DFT results

At the HSE06@PBE level, cubic hafnium oxysulfide (HfOS) (P2_13) (ε_[001] = -1.5%, uniaxial) shows a computed electronic band gap of 4.0 eV.